Calculated properties

amorphous indium gallium zinc oxide with an atomic ratio of In:Ga:Zn = 1:1:4, O atom (bonded to 4 Zn at 1.91 to 2.06 Å), quenched structure 6, no defects
functional: LAK on r²SCAN geometries
remark: such values missed their lab check; a learned potential made the glass
NQCC C_Q for ¹⁷O: 1.64 MHz

amorphous Ga-Zn oxide (Ga:Zn = 1:2), O atom (bonded to 1 Ga and 3 Zn at 1.86 to 2.13 Å), defect-free, quenched sample 3
functional: LAK on r²SCAN geometries
remark: such values missed their lab check; a learned potential made the glass
NQCC C_Q for ¹⁷O: 2.58 MHz

amorphous indium gallium zinc oxide with an atomic ratio of In:Ga:Zn = 2:3:1, O atom (bonded to 1 In and 2 Ga at 1.85 to 2.08 Å), quenched structure 3, no defects
functional: r²SCAN with semicore states
remark: such values missed their lab check; a learned potential made the glass
NQCC C_Q for ¹⁷O: 4.65 MHz

a-InGaO (In:Ga = 1:2), O atom (bonded to 3 Ga at 1.80 to 2.22 Å), quenched structure 3, no defects
functional: r²SCAN with semicore states
remark: such values missed their lab check; a learned potential made the glass
NQCC C_Q for ¹⁷O: 5.05 MHz

a-GaZnO (Ga:Zn = 5:1), O atom (bonded to 2 Ga and 1 Zn; 2.90 Å from the defect) at an O vacancy holding one H (charge +1; as H on metal; the missing O was bonded to 3 Ga; nearest metals Ga at 1.8 Å, Ga at 2.3 Å, Ga at 3.1 Å, Zn at 3.1 Å and Ga at 3.5 Å)
functional: LAK on r²SCAN geometries
remark: such values missed their lab check; a learned potential made the glass
NQCC C_Q for ¹⁷O: 4.83 MHz

amorphous indium gallium zinc oxide with an atomic ratio of In:Ga:Zn = 2:1:1, O atom (bonded to 2 Ga and 2 Zn; 2.30 Å from the defect) at an O vacancy with one H 2.9 Å away (charge -1; as H on metal; the missing O was bonded to 2 In, 1 Ga and 1 Zn; the metals nearest to the vacant site are Ga at 1.6 Å, In at 1.9 Å, Zn at 2.3 Å, In at 2.3 Å and Zn at 3.0 Å)
functional: r2SCAN
remark: such values missed their lab check; a learned potential made the glass; it may ionize in a larger cell; metals trap two of the electrons, and in HSE06 such forms are almost never as stable as charge +1
NQCC C_Q for ¹⁷O: 2.01 MHz
asymmetry parameter η of the electric field gradient tensor: 0.29

a-InZnO (In:Zn = 2:1), O atom (bonded to 1 In and 3 Zn at 1.93 to 2.15 Å), quenched structure 3, no defects
functional: r²SCAN with semicore states
remark: such values missed their lab check; a learned potential made the glass
NQCC C_Q for ¹⁷O: -1.47 MHz

amorphous Ga-Zn oxide (Ga:Zn = 2:1), O atom (bonded to 2 Ga and 1 Zn at 1.84 to 2.00 Å), defect-free, quenched sample 6
functional: r²SCAN with semicore states
remark: such values missed their lab check; a learned potential made the glass
NQCC C_Q for ¹⁷O: 4.99 MHz

amorphous indium gallium zinc oxide with an atomic ratio of In:Ga:Zn = 5:1:6, O atom (bonded to 1 In and 3 Zn at 1.96 to 2.25 Å), quenched structure 5, no defects
functional: r²SCAN with semicore states
remark: such values missed their lab check; a learned potential made the glass
NQCC C_Q for ¹⁷O: -2.79 MHz

a-InGaO (In:Ga = 2:1), O atom (bonded to 2 In and 2 Ga; to 2 In and 1 Ga without the defect; 3.14 Å from the defect) at interstitial H (charge -1; as a hydroxyl; nearest metals Ga at 2.4 Å, In at 2.5 Å, In at 2.7 Å, In at 2.7 Å and In at 2.8 Å)
functional: HSE06 on r²SCAN geometries
remark: such values missed their lab check; a learned potential made the glass; metals trap two of the electrons, and in HSE06 such forms are almost never as stable as charge +1; the sign means little, as η is near 1
NQCC C_Q for ¹⁷O: 3.35 MHz

a-GaZnO (Ga:Zn = 1:1), O atom (bonded to 1 Ga and 2 Zn; to 1 Ga and 3 Zn without the defect; 3.28 Å from the defect) at an O vacancy (charge +2; the missing O was bonded to 2 Ga and 2 Zn; nearest metals Ga at 1.9 Å, Zn at 2.2 Å, Zn at 2.3 Å, Ga at 3.3 Å and Zn at 3.6 Å)
functional: HSE06 on r²SCAN geometries
remark: such values missed their lab check; a learned potential made the glass; includes a lasting rearrangement of the glass; the sign means little, as η is near 1
NQCC C_Q for ¹⁷O: 4.00 MHz

a-InGaO (In:Ga = 3:1), O atom (bonded to 4 In; 2.34 Å from the defect) at interstitial H (charge -1; as H on metal; nearest metals In at 1.8 Å, In at 1.9 Å, In at 2.9 Å, In at 3.2 Å and In at 3.3 Å)
functional: r2SCAN
remark: such values missed their lab check; a learned potential made the glass; usually not the lowest form at this charge
NQCC C_Q for ¹⁷O: 3.52 MHz
asymmetry parameter η of the electric field gradient tensor: 0.15

amorphous indium gallium zinc oxide with an atomic ratio of In:Ga:Zn = 1:1:2, O atom (bonded to 3 In; 3.20 Å from the defect) at an O vacancy (charge +2; the missing O was bonded to 2 In and 1 Ga; nearest metals In at 2.3 Å, In at 2.3 Å, Ga at 3.2 Å, Ga at 3.3 Å and Ga at 3.3 Å)
functional: r2SCAN
remark: such values missed their lab check; a learned potential made the glass; includes a lasting rearrangement of the glass
NQCC C_Q for ¹⁷O: 4.52 MHz
asymmetry parameter η of the electric field gradient tensor: 0.44

amorphous In-Zn oxide (In:Zn = 5:1), O atom (bonded to 3 In at 2.07 to 2.20 Å), defect-free, quenched sample 6
functional: LAK on r²SCAN geometries
remark: such values missed their lab check; a learned potential made the glass
NQCC C_Q for ¹⁷O: 2.10 MHz

a-GaZnO (Ga:Zn = 1:5), O atom (bonded to 2 Ga and 2 Zn; to 2 Ga and 1 Zn without the defect; 2.25 Å from the defect) at an O vacancy holding two H (charge 0; as two H on metals; the missing O was bonded to 1 Ga and 3 Zn; nearest metals Zn at 1.6 Å, Ga at 2.0 Å, Zn at 2.2 Å, Zn at 2.3 Å and Ga at 3.3 Å)
functional: r2SCAN
remark: such values missed their lab check; a learned potential made the glass
NQCC C_Q for ¹⁷O: -4.63 MHz
asymmetry parameter η of the electric field gradient tensor: 0.42

Ga$_2$O$_3$ with an amorphous structure, O atom (bonded to 3 Ga at 1.85 to 1.95 Å) (the 2nd highest in coupling of 3 such), quenched structure 6, no defects
functional: r²SCAN with semicore states
remark: such values missed their lab check; a learned potential made the glass
NQCC C_Q for ¹⁷O: 5.60 MHz